Simulation summary

derived from the study of a defect (r²SCAN, against HSE06's band edges), and from the study of self-trapping (r²SCAN, with the carrier's self-interaction removed) predicts that a H interstitial defect in tetragonal barium dioxide has a ΔE for replacing h⁺ with H⁺ of 0.73 eV.
derived from the study of a defect (r²SCAN, against HSE06's band edges), and from the study of self-trapping (r²SCAN, with the carrier's self-interaction removed) gives KSr$_{4}$(BO$_{3}$)$_{3}$ [Ama2, #40] a ΔE for replacing h⁺ with H⁺ of -0.82 eV.